First-principles data

1. In4SbAs3 (P3m1), +1.6% biaxial strain in the (0001) plane: PBEsol0 (remark: doubtful: the step to a band edge, which was taken from another method's bands, may not hold here) calculated Eg (direct) 0.630 eV
2. Cu2CdGeTe4 (I-4), +1.5% biaxial strain in the (110) plane: PET-OMAD-S (machine-learned potential) energy relative to the unstrained structure 3.380 meV per atom, ⟨σ∥⟩ (tension positive) 1.263 GPa
3. Ag2PdPbO4 (I-4m2): DFT (r2SCAN) electronic DOS in a window of about ±0.2 eV centered on the Fermi energy 0.408 states/eV per atom
4. SnGeSiN4 (Pm), +1% uniaxial strain along [100]: DFT (PBE) calculated band-gap energy 1.68 eV
5. PdNi2ZnSb4 (P2/m): MACE-MPA-0 (machine-learned potential) bulk modulus K 90 GPa
6. YAlN2 (P-6m2): DFT (PBEsol) bulk modulus K 153 GPa
7. wurtzite AlAs (P63mc), on the lattice of GaAs: PBE0@PBE calculated band-gap energy 3.01 eV [experiment: unstrained AlAs (phase not stated): band gap 2.23 eV (4 K, indirect)]
8. InGa3Al3Sb7 (Cm): PET-OMAD-S (machine-learned potential) elastic-constant Debye temperature TD 243.1 K
9. GaHg (P213), +2% uniaxial strain along [001], other dimensions held: DFT (PBE) electronic DOS in a window of about ±0.2 eV centered on the Fermi energy 0.453 states/eV per atom, uniaxial stress (tension positive) 0.491 GPa
10. zinc-blende CdTe (F-43m): r2SCAN+D4 (remark: doubtful: it includes the strain energy of another functional's geometry) E_form -0.53 eV atom⁻¹ [experiment: formation enthalpy -22.1 kcal/mol (zincblende)]
11. Hf3Zr2S10 (C2/m), +2% uniaxial strain along [010], other dimensions held: DFT (PBE) hole eff. mass (directional harmonic avg.) 0.713 m0
12. CsCl-type LiAg: PBE+D3(BJ) electronic DOS in a window of about ±0.2 eV centered on the Fermi energy 0.302 states/eV per atom, average electron speed at the Fermi level 9.937 10⁵ m/s, Voigt–Reuss–Hill shear modulus 18.10 GPa, Young's modulus (Voigt–Reuss–Hill average) 48.97 GPa, elastic tensor component C11 62.87 GPa, elastic tensor component C12 51.83 GPa
13. CsNaF2 (R-3m): DFT (PBEsol) effective mass of electrons 0.42 m0
14. Mg2Br3I (P3m1): PBE+D3(BJ) elastic tensor component C13 6.89 GPa, elastic tensor component C33 22.98 GPa, elastic tensor component C44 5.97 GPa
15. BaSrHfTiO6 (F-43m): DFT (PBEsol) total (electronic + ionic) dielectric constant 98.8
16. Sn2Pb5Si (P3m1): PET-MAD-S 1.6 (machine-learned potential) bulk modulus K 36 GPa